* ordered Mg0.625Zn0.375O in R3m, -0.75% isotropic strain within the (0001) plane: PBEsol E(ε) − E(0) 1.225 meV per atom, direction-averaged in-plane stress σip (positive for tension) -2.805 GPa